DFT results

Crystal	Space group	Method	Result
Ag₇MgSr₂	P-4m2	r²SCAN	unscreened plasma frequency 5.01 eV; RMS Fermi velocity 6.96 ×10⁵ m/s; bulk resistivity × electron mean free path 15.4 ×10⁻¹⁶ Ω m²; lowest free-carrier plasma energy 4.76 eV; ωp,max 5.48 eV; ρλ along the most favorable axis 13.4 ×10⁻¹⁶ Ω m²
BaSn₃Y	Cmcm	r²SCAN	Bader volume averaged over Ba sites 29.6 Å^3; Bader volume averaged over Y sites 19.2 Å^3; Bader volume averaged over Sn sites 38.2 Å^3
Hf₃Ni₄Sb₄	I-42m	r²SCAN	B/G ratio 1.70; longitudinal speed of sound 4.76 km/s; vt 2.73 km/s; mean sound velocity vm 3.04 km/s; T_Debye 334 K; minimum lattice thermal conductivity 0.78 W m-1 K-1
PdPt₂Sc₃	P-3m1	r²SCAN	zz component of the Pd electric-field-gradient tensor in its principal axis system 0.31 ×10²¹ V/m²; ηQ(Pd) 0.00; Pd quadrupolar coupling constant CQ (absolute value) 5.02 MHz; highest-frequency Pd NQR line 1.51 MHz
BiINiO₆	P-31c	r²SCAN	density of states effective mass for electrons 1.5 m₀; CB effective density of states at 300 K 4.6e+19 cm^-3; energy separation to the next conduction band of the same spin 0.00 eV; effective mass (holes) 1.7 m₀; mdh* 2.4 m₀; 300 K effective density of valence-band states NV 9.5e+19 cm^-3
Pd4Au5Zn2	P2/m	r²SCAN	average volume per atom 16.0 Å³ per atom
As₂BaTe₄	Fdd2	HSE	calculated energy band gap 0.83 eV
AgScSe₃Sr	P2₁/m	r²SCAN	bandgap pressure coefficient αP -28.9 meV/GPa; calculated dE_g/d ln V 1.40 eV; calculated logarithmic volume derivative of the minimum direct bandgap 0.89 eV; bulk modulus B 48.5 GPa